Simulation summary

mBEEF predicts that Cu2PdY3 (space group P4/mmm, tetragonal) (remark: doubtful: it includes the strain energy of another functional's geometry) has a formation enthalpy of -0.5 eV/atom.